Computed values

3C-carborundum, point defect Al_C | r2SCAN (remark: the spin is unsure) | number of unpaired spins in charge state +5 0.0 | number of unpaired spins in charge state +4 1 | number of unpaired spins in charge state +3 2 | number of unpaired spins in charge state +1 2 | number of unpaired spins in charge state 0 1 | number of unpaired spins in charge state -1 0.0
sinoite (disilicon dinitride oxide), point defect Ce_Si | r2SCAN (remark: the spin is unsure) | number of unpaired spins in charge state +1 1 | number of unpaired spins in charge state 0 0.0 | number of unpaired spins in charge state -1 1 | number of unpaired spins in charge state -3 1 | on-site magnetic moment of Ce in the -1 charge state, integrated over the PAW sphere 0.97 Bohr magnetons | on-site magnetic moment of Ce in the -3 charge state, integrated over the PAW sphere 0.97 Bohr magnetons
B-diniobium pentoxide, point defect Na_i | r2SCAN (remark: a lower state may be missing) | number of unpaired spins in charge state +1 0.0 | number of unpaired spins in charge state 0 1
zinc-blende gallium monoarsenide (F-43m), point defect Pd_Ga | r2SCAN (remark: the spin is unsure) | number of unpaired spins in charge state -2 1 | on-site magnetic moment of Pd in the -2 charge state, integrated over the PAW sphere 0.34 Bohr magnetons
indium monoantimonide-I, point defect Sn_Sb | r²SCAN+rVV10 | number of unpaired spins in charge state 0 1 | number of unpaired spins in charge state -1 0.0 | on-site magnetic moment of Sn in the 0 charge state, integrated over the PAW sphere 0.06 Bohr magnetons
B-ditantalum pentoxide (C2/c), point defect Sc_Ta | r2SCAN | number of unpaired spins in charge state 0 0.0 | number of unpaired spins in charge state -1 1 | number of unpaired spins in charge state -2 0.0 | on-site magnetic moment of Sc in the -1 charge state, integrated over the PAW sphere -0.01 Bohr magnetons
α-trisilicon tetranitride, point defect Ti_Si, on the 6c site with 4 N neighbours at a mean 1.74 Å | r2SCAN (remark: the spin is unsure) | number of unpaired spins in charge state 0 0.0 | number of unpaired spins in charge state -1 1 | number of unpaired spins in charge state -2 2 | on-site magnetic moment of Ti in the -1 charge state, integrated over the PAW sphere 0.83 Bohr magnetons | on-site magnetic moment of Ti in the -2 charge state, integrated over the PAW sphere 1.40 Bohr magnetons
baddeleyite-type hafnium(IV) oxide, point defect F_O, on the 4e site with 3 Hf + 1 O neighbours at a mean 2.19 Å | r2SCAN | number of unpaired spins in charge state +1 0.0 | number of unpaired spins in charge state 0 1 | number of unpaired spins in charge state -1 0.0
cubic strontium titanium trioxide, point defect Cu_i | r2SCAN (remark: the spin is unsure; a lower state may be missing) | number of unpaired spins in charge state +3 0.0 | number of unpaired spins in charge state +2 1 | number of unpaired spins in charge state +1 0.0 | on-site magnetic moment of Cu in the +2 charge state, integrated over the PAW sphere 0.52 Bohr magnetons
zinc-blende cadmium monosulfide (F-43m), point defect Zr_Cd | r2SCAN (remark: the spin is unsure) | number of unpaired spins in charge state +2 0.0 | number of unpaired spins in charge state +1 1
GeAsSe (Pnna), interstitial N | r²SCAN+rVV10 (remark: the spin is unsure; a lower state may be missing) | number of unpaired spins in charge state +1 0.0 | number of unpaired spins in charge state 0 1 | number of unpaired spins in charge state -1 0.0 | on-site magnetic moment of N in the 0 charge state, integrated over the PAW sphere 0.01 Bohr magnetons
AlSb (F-43m), Ru on Al's site | r²SCAN+rVV10 (remark: the spin is unsure) | number of unpaired spins in charge state +1 0.0 | number of unpaired spins in charge state 0 1 | on-site magnetic moment of Ru in the 0 charge state, integrated over the PAW sphere 0.62 Bohr magnetons
α-aluminium trifluoride, point defect Zn_Al | r2SCAN | number of unpaired spins in charge state 0 1 | number of unpaired spins in charge state -1 0.0
tetragonal zirconium(IV) oxide, point defect Ru_Zr | r2SCAN (remark: the spin is unsure) | number of unpaired spins in charge state +4 2 | number of unpaired spins in charge state +2 2 | number of unpaired spins in charge state +1 3 | number of unpaired spins in charge state -1 1 | number of unpaired spins in charge state -4 0.0 | on-site magnetic moment of Ru in the +4 charge state, integrated over the PAW sphere 1.26 Bohr magnetons
2H-tungsten(IV) selenide, point defect Zn_i | r²SCAN+rVV10 (remark: the spin is unsure; a lower state may be missing) | number of unpaired spins in charge state +2 0.0 | number of unpaired spins in charge state +1 1 | number of unpaired spins in charge state 0 0.0 | on-site magnetic moment of Zn in the +1 charge state, integrated over the PAW sphere 0.15 Bohr magnetons
cubic C (carbon) (Fd-3m), point defect Ga_C | r2SCAN | number of unpaired spins in charge state 0 1 | number of unpaired spins in charge state -1 0.0 | on-site magnetic moment of Ga in the 0 charge state, integrated over the PAW sphere 0.14 Bohr magnetons
α-diarsenic tritelluride (C2/m), point defect Cr_As, on the 4i site with 6 Te neighbours at a mean 2.87 Å | r²SCAN+rVV10 | number of unpaired spins in charge state 0 3 | on-site magnetic moment of Cr in the 0 charge state, integrated over the PAW sphere 2.87 Bohr magnetons
beta-Ga2O3 (C2/m), Br on O's site, on the 4i site with 3 Ga neighbours at a mean 1.91 Å | r2SCAN | number of unpaired spins in charge state +2 1 | number of unpaired spins in charge state +1 0.0 | on-site magnetic moment of Br in the +2 charge state, integrated over the PAW sphere 0.28 Bohr magnetons
rutile tin(IV) oxide (P42/mnm), point defect C_O | r2SCAN | number of unpaired spins in charge state +6 0.0 | number of unpaired spins in charge state +4 0.0 | number of unpaired spins in charge state +3 1
trigonal tellurium (P3121), point defect W_i | r²SCAN+rVV10 (remark: the spin is unsure; a lower state may be missing) | number of unpaired spins in charge state +3 1 | number of unpaired spins in charge state +1 1 | number of unpaired spins in charge state -1 1 | on-site magnetic moment of W in the +3 charge state, integrated over the PAW sphere 0.62 Bohr magnetons | on-site magnetic moment of W in the +1 charge state, integrated over the PAW sphere 0.63 Bohr magnetons | on-site magnetic moment of W in the -1 charge state, integrated over the PAW sphere 0.23 Bohr magnetons
anatase (titanium(IV) oxide), point defect W_i | r2SCAN (remark: the spin is unsure; a lower state may be missing) | number of unpaired spins in charge state +6 0.0 | number of unpaired spins in charge state +5 1 | number of unpaired spins in charge state +4 0.0 | number of unpaired spins in charge state +2 0.0 | on-site magnetic moment of W in the +5 charge state, integrated over the PAW sphere 0.55 Bohr magnetons
cubic yttrium sesquioxide (Ia-3), point defect Cl_O | r2SCAN | number of unpaired spins in charge state +1 0.0 | number of unpaired spins in charge state 0 1
tetragonal GeSi3 (P-4m2), point defect Ca_Si, an ordered alloy, on the 2g site with 2 Si + 2 Ge neighbours at a mean 2.38 Å | r2SCAN (remark: the spin is unsure) | number of unpaired spins in charge state -1 1 | number of unpaired spins in charge state -2 0.0 | on-site magnetic moment of Ca in the -1 charge state, integrated over the PAW sphere 0.05 Bohr magnetons
rhombohedral barium metatitanate, point defect H_i | r2SCAN (remark: a lower state may be missing) | number of unpaired spins in charge state +1 0.0 | number of unpaired spins in charge state 0 1